{"formula": "Sn2Zn2Sb3P", "sg": "P1, No. 1", "xc": "MACE-MPA-0+D3(BJ) (machine-learned potential)", "ΔE_mix vs. I-42d ZnSnSb2 and I-42d ZnSnP2 [meV atom⁻¹]": 18.17}
{"formula": "InGa2Al2As5 (indium gallium aluminum arsenide)", "sg": "R3m, No. 160", "xc": "MACE-MPA-0 (machine-learned potential)", "B0 [GPa]": 66}
{"formula": "corundum-type In2O3", "sg": "R-3c", "case": "(0001) surface, 14.5 Å film", "xc": "HSE06@PBE", "electron affinity χ [eV]": 4.86, "experimental value": "In2O3 (Ia-3): electron affinity 4.5 eV"}
{"formula": "Th3B2C3", "sg": "P2/m", "xc": "SevenNet-l3i5 (machine-learned potential)", "E_f [eV/atom]": -0.47}
{"formula": "Sn3GeSi2", "sg": "Imm2, No. 44", "case": "(010) slab, film thickness: 6.5 Å, termination: H", "xc": "GGA-PBE", "z_max − z_min of the non-H nuclei in the slab [Å]": 4.288, "d_min (non-H atoms only) [Å]": 2.497}
{"formula": "Ge9Sn2C", "sg": "Cm, No. 8", "xc": "GFN1-xTB (tight binding)", "remark": "doubtful: the cell and its end members may not have kept one structure", "ΔE_mix vs. P3m1 Ge3Sn and P3m1 Ge3C [meV atom⁻¹]": -46.32}
{"formula": "galena (lead sulphide)", "xc": "SevenNet-l3i5 (machine-learned potential)", "ω_max(Γ) of the simulation cell [cm⁻¹]": 104.1}
{"formula": "CrSi2-type Sn2Hf", "case": "(0001) slab, film thickness 7.7 Å", "xc": "GGA-PBEsol", "remark": "doubtful: it includes the strain energy of another functional's geometry", "E_surf [J/m^2]": 1.39}